We ran ωB97M-V without VV10//ωB97X-D3(BJ) on gaseous Al(vinyl)3 (name: trivinylaluminium) and found that its dipole moment is 0.00 D.

When MoOI adsorbed on Mo(110) precovered with 10.7 O per nm² (1.12 nm² cell) is calculated with RPBE//rev-vdW-DF2 (remark: the same calculation in rev-vdW-DF2 missed its lab check on clean surfaces; the layer rearranges into a higher form than its reference, and a lower one may exist; the layer has a lower arrangement that the search missed), the adsorption energy E_ads (negative = bound) is -2.90 eV and the change in adsorption energy relative to the clean surface (positive = weaker binding) is 2.01 eV.

We ran optB88-vdW//rev-vdW-DF2 on RhCl(CO)2 adsorbed on Rh(111) precovered with 6.0 NH per nm² (1.01 nm² cell) (remark: the same calculation in rev-vdW-DF2 missed its lab check on clean surfaces; the layer rearranges into a higher form than its reference, and a lower one may exist) and found that its adsorption energy E_ads (negative = bound) is -3.15 eV and its change in adsorption energy relative to the clean surface (positive = weaker binding) is 0.38 eV.

When a substitutional Rh impurity (Rh_Ru) in hexagonal ruthenium (Ru) in P6_3/mmc, #194 is calculated with LAK + defect scattering theory, the isotropic average of the dilute-limit defect resistivity per at.% is 0.550 μΩ cm per at.%.

We ran LC-ωPBE-D3(BJ)/SMD//B3LYP-D4 on HF-induced splitting of Si(OSiH3)F2-OSiH3 (SiO2 model cluster) at its Si–O bond under aqueous conditions (3 further explicit waters, etchant at 1 mol/L, associative path) (remark: this method missed its lab check; the change with temperature is unreliable) and found that its log10 of the per-bond transition state theory rate in s⁻¹ at 80 °C in 1 M etchant is 4.2.

We ran r2SCAN with spin–orbit coupling on hexagonal LaRu3Si2 in P6/mmm, #191 (r2SCAN structure) and found that its ballistic conductance per unit area across the (0001) plane is 0.286 ×10¹⁵ S/m², its ballistic conductance per unit area across the (10-10) plane is 0.158 ×10¹⁵ S/m², its ballistic conductance per unit area across the (11-20) plane is 0.156 ×10¹⁵ S/m² and its ballistic conductance per unit area across the (10-11) plane is 0.272 ×10¹⁵ S/m².

We ran PBEsol (partly with r2SCAN force constants) + T-matrix and Boltzmann transport on Sb substituting for In (Sb_In) in bixbyite indium oxide (S6-symmetric In site, charge +2, no free-carrier scattering) (remark: the same calculation in r2SCAN missed its lab check on dopants that give free carriers; the defect's scattering is probably a little low) and found that its defect concentration nd that lowers κL by 10% at 300 K is 2.7e+20 cm^-3.

We ran r2SCAN+rVV10 on a supported cluster of 3 aluminum atoms on bare β-Si3N4(0001) (lowest flat-lying form) (remark: the surface is metastable, as it has a lower form) and found that its min. d(Al–Al), intracluster is 2.64 angstrom, its min. distance to a surface nitrogen atom is 1.81 angstrom, its net Bader charge of the cluster is 4.07 e, its sum of the Hirshfeld spin moments of the cluster atoms is 0.8 μ_B and its cluster–support adhesion energy, E_adh (gas-phase cluster fixed in the adsorbed geometry as reference, positive for binding) is 10.43 eV.

We ran r2SCAN meta-GGA on an In atom (bonded to 4 O; 3.23 Å from the defect) at interstitial H (charge -1; as H on metal; nearest metals Zn at 1.8 Å, Zn at 2.0 Å, Ga at 2.0 Å, Ga at 2.8 Å and Zn at 3.1 Å) in a-InGaZnO4 (cooling rate 3 K/ps) (remark: such values missed their lab check, which had only other elements; a learned potential made the glass; usually not the lowest form at this charge) and found that its C_Q(¹¹⁵In) is -411 MHz and its EFG asymmetry parameter η is 0.14.

We ran r2SCAN ΔSCF on r2SCAN+rVV10 geometries on a surface Cu atom (bonded to 9 Cu, and to C of the adsorbate; 0.1 Å above the adsorbate-free surface's top heavy atom) beside intact adsorbed hexafluoroacetylacetone (enol) on bare Cu(111) slab (coverage 1.14 per nm²) (remark: its lab check passed, but had no case like this) and found that its Cu 2p3/2 core-level binding energy relative to EF (calibrated against one experimental peak) is 932.82 eV, its Cu 2p3/2 binding energy shift relative to the substrate peak is 0.02 eV, its initial-state Cu 2p3/2 chemical shift referenced to the substrate signal is 0.22 eV and its final-state relaxation term in BE(Cu 2p3/2) − BE(substrate Cu 2p3/2) is -0.20 eV.

We ran transition-state theory on r2SCAN+rVV10 on the reaction [C2H5O]* + HfCl4 → Cl* + [C2H5O]HfCl3* at a full inhibitor layer of ethanol (bound by EtOH + OH* → C2H5O* + H2O; 4.5 per nm²) on hydroxylated m-ZrO2(-111) with 4.5 bridging OH/nm² (1.33 nm² cell, gas at 10 Pa) (remark: not checked against measurements; from a constrained structure, not a true saddle; in the adsorbed product the ligand only bridges to the surface; other bonds change too; with estimated vibrations) and found that its log10 kr (reverse reaction, kr in s⁻¹) at 250 °C is -6.5.

We ran HSE06 on r2SCAN+rVV10 geometries on boron-doped wurtzite AlN (25% of cation sites) (stress-free, one quasi-random Al36B12N48 cell, lowest unconstrained path found for polarization reversal in 48 formula units) and found that its calculated energy band gap (at the transition state) is 5.0 eV.